DFT results

Tb2Ni2Sn (space group P4/mbm), (100) surface, 3.6 Å film
functional: v2-sregTM
D(E) averaged from about 0.2 eV below to about 0.2 eV above EF: 1.777 states/eV per atom
DOS spin polarization near EF: -56.95 %
largest single-site spin moment (m_max): 5.725 μB

vanadium molybdenum silicide VMo4Si3 (space group I4/mcm, #140), (101)-oriented surface, 8.6 Å film
functional: GGA-PBEsol
D(E) averaged from about 0.2 eV below to about 0.2 eV above EF: 0.842 states/eV per atom

cadmium tin selenide CdSn4Se5, thin film exposing the (001) face, about 15 Å thick ({100} on the underlying cubic axes), with S for the outermost Se
functional: HSE
D(E) averaged from about 0.2 eV below to about 0.2 eV above EF: 0.089 states/eV per atom

TaSn intermetallic, thin film exposing the (001) face, about 11 Å thick, with Ga for the outermost Sn
functional: r²SCAN
D(E) averaged from about 0.2 eV below to about 0.2 eV above EF: 0.525 states/eV per atom